{"compound": "otherwise bare GaN (10-10) face strained −3.0% parallel to the surface", "system": "reaction H* + H* → H2(g) (recombinative desorption) at two bonded surface atoms (Ga-H and N-H), 1.24 nm² cell", "method": "r2SCAN+rVV10", "Bader charge of the reacting Ga atom at the transition state [e]": 1.65, "Bader charge of the reacting N atom at the transition state [e]": -1.61}